Compound  Symmetry  Functional  Remark  Result
Au4TiMg  #65  DFT (PBEsol)  without LO-TO splitting  top optical phonon 266 cm-1
SrAs2Se2S2  #1  AM05  doubtful: it includes the strain energy of another functional's geometry  energy of formation -0.62 eV/atom